Compound	Space group	Case	Functional	Remark	Magnetic moment [μB per atom]
Ag3 Au4 Co2 In1	Amm2	-	WC	not the ground state	0.37
BaMn2F6	P-31m	spins parallel	HSE06	-	1.11
Co1 Hf1 Mn1 Sn1	F4̄3m	lattice fixed to that of TiMnCoSn	WC	-	0.00
Mn1 O3 Sr2	C2/c	-	HSEsol	not the ground state	0.83